DFT-r2SCAN predicts that a substitutional C impurity at the O site complexed with a substitutional N impurity at the O site in ordered Hf₀.₅Zr₀.₅O₂ (Pc) (polar orthorhombic phase, Hf and Zr in alternate (001) planes, charge +3, at a 4-fold site of O and a 3-fold site of O, C1 symmetry, atom: the defect's N, with 1 C, 2 Hf, 2 Zr and 4 O as neighbours) (remark: the structure may be metastable in r2SCAN) has an on-site IFC along the stiffest principal axis (rest of the lattice fixed) of 52.4 eV/Å², an intermediate principal value of the onsite force-constant tensor Φii (all other atoms clamped) of 20.5 eV/Å² and an on-site force constant along the softest direction (all other atoms fixed) of 8.30 eV/Å².

DFT-r2SCAN predicts that a substitutional Be impurity at the Ga site complexed with a vacant N site in hexagonal gallium nitride (charge 0, C3v symmetry, atom: the defect's Be, with 3 N as neighbours) has an on-site IFC along the stiffest principal axis (rest of the lattice fixed) of 14.7 eV/Å², an intermediate principal value of the onsite force-constant tensor Φii (all other atoms clamped) of 14.4 eV/Å² and an on-site force constant along the softest direction (all other atoms fixed) of 7.48 eV/Å².

DFT-r2SCAN gives a substitutional Si impurity at the La site complexed with a substitutional Si impurity at the La site in hexagonal lanthanum oxide (P3̄m1) (charge 0, C1 but nearly Cs symmetry, atom: the defect's Si with the longer distance to its nearest O, with 3 O and 1 La as neighbours) an on-site IFC along the stiffest principal axis (rest of the lattice fixed) of 24.7 eV/Å², an intermediate principal value of the onsite force-constant tensor Φii (all other atoms clamped) of 22.8 eV/Å² and an on-site force constant along the softest direction (all other atoms fixed) of 13.0 eV/Å².

DFT-r2SCAN predicts that In on Sn's site next to N on O's site in rutile SnO2 (P42/mnm) (charge +4, C1 symmetry, atom: the defect's N, with 2 O as neighbours) has an on-site IFC along the stiffest principal axis (rest of the lattice fixed) of 50.2 eV/Å², an intermediate principal value of the onsite force-constant tensor Φii (all other atoms clamped) of 45.4 eV/Å² and an on-site force constant along the softest direction (all other atoms fixed) of 5.81 eV/Å².

DFT-r2SCAN gives Li in an interstitial position in wurtzite zinc oxide (charge +1, C3v symmetry, atom: the defect's Li, with 3 O and 6 Zn as neighbours) an on-site IFC along the stiffest principal axis (rest of the lattice fixed) of 6.47 eV/Å², an intermediate principal value of the onsite force-constant tensor Φii (all other atoms clamped) of 6.23 eV/Å² and an on-site force constant along the softest direction (all other atoms fixed) of 4.07 eV/Å².

DFT-r2SCAN gives Mg on In's site next to interstitial H in zinc-blende InP (F-43m) (charge 0, C3v symmetry, atom: the defect's H, with 1 P and 1 Mg as neighbours) (remark: the cell may be too small) an on-site IFC along the stiffest principal axis (rest of the lattice fixed) of 22.0 eV/Å², an intermediate principal value of the onsite force-constant tensor Φii (all other atoms clamped) of 0.47 eV/Å², an on-site force constant along the softest direction (all other atoms fixed) of 0.45 eV/Å² and a H − D isotopic difference in harmonic zero-point vibrational energy (ZPVE) of 56 meV.

DFT-r2SCAN predicts that a substitutional Y impurity at the Hf site complexed with H in an interstitial position in hafnium oxide (Pca2₁) (charge 0, C1 symmetry, atom: the defect's H, with 1 O and 2 Hf as neighbours) has an on-site IFC along the stiffest principal axis (rest of the lattice fixed) of 45.1 eV/Å², an intermediate principal value of the onsite force-constant tensor Φii (all other atoms clamped) of 3.29 eV/Å², an on-site force constant along the softest direction (all other atoms fixed) of 1.89 eV/Å² and a H − D isotopic difference in harmonic zero-point vibrational energy (ZPVE) of 91 meV.

DFT-r2SCAN gives a substitutional N impurity at the As site complexed with a substitutional Te impurity at the As site in zinc-blende gallium arsenide (F4̄3m) (charge +1, Cs symmetry, atom: the defect's N, with 4 Ga as neighbours) an on-site IFC along the stiffest principal axis (rest of the lattice fixed) of 11.3 eV/Å², an intermediate principal value of the onsite force-constant tensor Φii (all other atoms clamped) of 9.65 eV/Å² and an on-site force constant along the softest direction (all other atoms fixed) of 9.49 eV/Å².

DFT-r2SCAN predicts that a Si-on-C antisite defect complexed with a vacant C site in 4H-silicon carbide (4H polytype, charge -1, C1 symmetry, atom: the defect's Si, with 4 Si as neighbours) has an on-site IFC along the stiffest principal axis (rest of the lattice fixed) of 26.8 eV/Å², an intermediate principal value of the onsite force-constant tensor Φii (all other atoms clamped) of 25.6 eV/Å² and an on-site force constant along the softest direction (all other atoms fixed) of 20.9 eV/Å².

DFT-r2SCAN predicts that a substitutional Al impurity at the Y site complexed with a substitutional N impurity at the O site in C-type yttrium oxide (charge 0, C1 symmetry, atom: the defect's Al, with 3 O and 1 N as neighbours) has an on-site IFC along the stiffest principal axis (rest of the lattice fixed) of 19.3 eV/Å², an intermediate principal value of the onsite force-constant tensor Φii (all other atoms clamped) of 17.0 eV/Å² and an on-site force constant along the softest direction (all other atoms fixed) of 14.9 eV/Å².

DFT-r2SCAN gives a substitutional Sb impurity at the Si site complexed with F in an interstitial position in zinc-blende Si₀.₅Ge₀.₅ (an ordered alloy, charge 0, Cs symmetry, atom: the defect's F, with 1 Si as neighbours) (remark: the defect has a further local mode, which wasn't calculated) an on-site IFC along the stiffest principal axis (rest of the lattice fixed) of 6.36 eV/Å², an intermediate principal value of the onsite force-constant tensor Φii (all other atoms clamped) of 4.52 eV/Å² and an on-site force constant along the softest direction (all other atoms fixed) of 3.93 eV/Å².